We ran r2SCAN on an Ag atom occupying a Zn lattice site (Ag_Zn) (site 2 of 2) in Cd2HgZn2S5 (R3m) (1/8 substitution) (remark: doubtful) and found that its total magnetic moment per cell is 0.476 μ_B and its max. atomic spin moment ms is 0.088 μ_B.